Calculated properties

anatase TiO2 (I41/amd), N on O's site next to N on O's site, charge +4, C2 symmetry, atom: one of the defect's two N, with 1 N and 2 Ti as neighbours; r2SCAN meta-GGA; highest local vibrational mode (LVM) frequency with only this atom allowed to move: 1660 1/cm; Einstein wavenumber along the intermediate principal axis (all other atoms fixed): 358 1/cm; Einstein wavenumber along the softest principal axis (all other atoms fixed): 261 1/cm